Calculated properties

HSE06 hybrid DFT predicts that Sr2RhNbO6 (#14) has a theoretical band gap of 2.86 eV.

r2SCAN meta-GGA gives CsAgHgS2 (#119) a net magnetic moment of 0.00 μB per atom.

DD-r²SCANH with spin-orbit coupling gives Li3AuC4 (#166) an excess of the least direct gap over the band gap by DD-r2SCANH of 0.14 eV.

r2SCAN meta-GGA predicts that EuGa2H8 (P-1) has a net magnetic moment of 0.64 μB per atom.

As measured, IrAsSe (pyrite-type derivative) has a density of 10.97 g/cm³ (298 K, X-ray density). DFT (PBE) gives IrAsSe (#198) a density of 10.58 g/cm³, an energy above competing phases of -102 meV/atom and a cohesive energy of 4.81 eV/atom.

r²SCAN+rVV10 gives Cs2KAg2Cl5 (#71) a density of 3.70 g/cm³, an energy above competing phases of 31 meV/atom and a cohesive energy of 3.18 eV/atom.

DFT (PBE) predicts that Ni4Al4SnGe (P3m1) has a net magnetic moment of 0.00 μB per atom.

r2SCAN meta-GGA predicts that CaIrF6 (R-3) has a formation energy of -2.64 eV per atom.